First-principles data

When F-43m GaAs (110) deposited on I-42d CdSiAs2 (110) is calculated with r²SCAN+rVV10, the separation work is 1.55 J m⁻², the minimum interfacial distance is 2.40 angstrom and the interface dipole potential step ΔV is 0.0839 eV. When P2/c YTaO4 (11-1) deposited on P21/c HfO2 (11-1) is calculated with r²SCAN+rVV10, the separation work is 2.12 J m⁻², the minimum interfacial distance is 1.93 angstrom and the interface dipole potential step ΔV is -0.111 eV. We ran r²SCAN+rVV10 on single-layer ZrSe2 contacted by Re (10-10) (remark: the sheet didn't stay whole) and found that its unrelaxed work of separation W_sep is 2.01 J m⁻², its interfacial separation d_int is 1.89 angstrom, its work function Φ of the contact is 4.84 eV and its E_vac(with sheet) − E_vac(without sheet) is 0.137 eV. We ran r²SCAN+rVV10 with HSE06 band edges on Pa-3 ZnSe2 (100) on a Fm-3m KCl (100) substrate and found that its valence band lineup (ZnSe2 measured from KCl) is 2.35 eV and its conduction band lineup (ZnSe2 measured from KCl) is -2.59 eV. We ran r²SCAN on the Cu(N) alloy at 450 K and found that its Gibbs energy of GB segregation is -0.626 eV, its ΔE_seg (deepest site) is -0.872 eV and its solute relaxation volume is 9.88 Å3. When the SrSn0.75Ge0.25O3–PbTiO3 heterointerface, (001) orientation, at the in-plane lattice constant of K0.5Ag0.5Ta0.75Sb0.25O3 is calculated with a dielectric-dependent hybrid + spin-orbit coupling, the valence band lineup (SrSn0.75Ge0.25O3 measured from PbTiO3) is -1.55 eV, the computed band gap Eg of SrSn0.75Ge0.25O3 is 3.99 eV and the computed band gap Eg of PbTiO3 is 2.44 eV. We ran an optimally tuned hybrid on Ca2O2F2 (space group C2/m) and found that its computed electronic band gap is 8.25 eV. We ran r²SCAN+rVV10 with HSE06 band edges on orthorhombic perovskite-structured SrHfO3 (001) with a Co (0001) overlayer and found that its n-type Schottky barrier is 2.12 eV. We ran r²SCAN+rVV10 on Fm-3m Pt (100) deposited on C2/m TiO (001), coincidence cell 3 and found that its separation work is 4.63 J m⁻², its minimum interfacial distance is 2.36 angstrom and its work function of Pt minus that of TiO is 2.94 eV. We ran r²SCAN+rVV10 on P63/mmc C (0001) deposited on R-3m Bi2Se3 (0001) and found that its minimum interfacial distance is 3.65 angstrom and its interface dipole potential step ΔV is -0.893 eV. When Fm-3m Co (110) deposited on P63/mmc MoTe2 (0001) is calculated with r²SCAN+rVV10 with HSE06 band edges (remark: this method failed a lab check: a barrier's change between two metals on one substrate), the n-type Schottky barrier is 0.407 eV and the p-type Schottky barrier is 0.801 eV. We ran r²SCAN+rVV10 on Pnma Mg2SiO4 (010) deposited on P2/c ScNbO4 (010) and found that its separation work is 1.72 J m⁻², its minimum interfacial distance is 1.92 angstrom and its interface dipole potential step ΔV is -0.0543 eV. We ran r²SCAN+rVV10 with HSE06 band edges on Pnma CaZrO3 (001) on a Fd-3m Si (100) substrate, coincidence cell 3 and found that its valence band lineup (CaZrO3 measured from Si) is -4.13 eV and its conduction band lineup (CaZrO3 measured from Si) is 0.386 eV. When Pm-3m TbMg (100) deposited on F-43m ZnSe (100) is calculated with r²SCAN+rVV10 (remark: this method failed a lab check: work of separation), the separation work is 2.76 J m⁻². When Zn on an InAlP2 (001) substrate is calculated with r²SCAN, the interfacial energy γ is 0.425 J m⁻². We ran r²SCAN+rVV10 on Fd-3m C (110) deposited on I4/mmm RbAgO (110) and found that its minimum interfacial distance is 3.16 angstrom. We ran r²SCAN+rVV10 on I4/mcm Ta5Si3 (101) deposited on I-42d CuInTe2 (110), coincidence cell 2 (remark: this method failed a lab check: work of separation) and found that its separation work is 2.05 J m⁻². We ran r²SCAN+rVV10 with HSE06 band edges on P-4m2 HgCdTe2 (100) [zincblende (110)] on a Pa-3 SrN2O6 (110) substrate and found that its valence band lineup (HgCdTe2 measured from SrN2O6) is 4.04 eV and its conduction band lineup (HgCdTe2 measured from SrN2O6) is -1.31 eV. We ran r²SCAN+rVV10 with HSE06 band edges on Fm-3m Ag (100) deposited on Fm-3m PbS (100) (remark: this method failed a lab check: a barrier's change between two metals on one substrate) and found that its p-type Schottky barrier is 0.590 eV. We ran r²SCAN+rVV10 on Pm-3m YB6(111) on Fm-3m Cu(111), fit 2 and found that its separation work is 2.32 J m⁻², its minimum interfacial distance is 2.03 angstrom and its work function of YB6 minus that of Cu is -0.721 eV. When Im-3m Li (110) deposited on I-42d CuGaSe2 (101) is calculated with r²SCAN+rVV10 (remark: this method failed a lab check: work of separation), the separation work is 1.64 J m⁻². When P41212 MgAs4 (100) on a Cmc21 Bi2SiO5 (110) substrate is calculated with r²SCAN+rVV10 with HSE06 band edges, the valence band lineup (MgAs4 measured from Bi2SiO5) is 2.05 eV and the conduction band lineup (MgAs4 measured from Bi2SiO5) is -0.283 eV. When C2/m GaTe (20-1) on a F-43m ZnTe (100) substrate is calculated with r²SCAN+rVV10 with HSE06 band edges, the valence band lineup (GaTe measured from ZnTe) is -0.438 eV and the conduction band lineup (GaTe measured from ZnTe) is -0.821 eV. We ran r²SCAN+rVV10 on P21/c Ba2TiO4(10-1) on Ia-3 Ho2O3(110) and found that its separation work is 1.42 J m⁻², its minimum interfacial distance is 2.20 angstrom and its interface dipole potential step ΔV is -0.765 eV. We ran r²SCAN on pyrochlore Sc2Si2O7 (space group Fd-3m) and found that its in-plane strain for the best match to the Si(001) substrate without symmetry breaking is 17.1 %, its misfit strain ε on Si(001) (optimal simple match with symmetry preserved) is 17.1 % and its ε_misfit on Si(001) (best simple lattice match) is 17.1 %. We ran r²SCAN+rVV10 on Pm-3m NdZn (100) deposited on F-43m GaP (100) (remark: this method failed a lab check: work of separation) and found that its separation work is 2.80 J m⁻². We ran r²SCAN+rVV10 with HSE06 band edges on Ibam SiSe2 (010) on an I-42d CuInSe2 (110) substrate, coincidence cell 2 and found that its valence band lineup (SiSe2 measured from CuInSe2) is -1.15 eV and its conduction band lineup (SiSe2 measured from CuInSe2) is 0.761 eV. When orthorhombic zinc germanium nitride is calculated with r²SCAN, the theoretical density is 6.07 g/cm^3, the energy relative to competing phases is -229 meV per atom and the cohesive energy (E_coh) is 4.07 eV/atom. When Fm-3m HfO2 (111) on a F-43m CdTe (111)B substrate is calculated with r²SCAN+rVV10 with HSE06 band edges, the valence band lineup (HfO2 measured from CdTe) is -3.35 eV and the conduction band lineup (HfO2 measured from CdTe) is 0.788 eV. We ran r²SCAN+rVV10 with HSE06 band edges on F-43m CdTe (100) on a Pm-3m BaSnO3 (100) substrate and found that its valence band lineup (CdTe measured from BaSnO3) is 2.27 eV and its conduction band lineup (CdTe measured from BaSnO3) is 0.981 eV. When monolayer MoTeS stacked on monolayer MoSSe is calculated with r²SCAN+rVV10 with HSE06 band edges, the conduction band lineup (MoTeS measured from MoSSe) is -1.04 eV. When monolayer PtSeTe stacked on monolayer ZrNCl is calculated with r²SCAN+rVV10, the binding energy per unit area is 12.5 meV/Å^2, the interface spacing is 3.66 angstrom and the potential step due to the interface dipole is 0.0852 eV.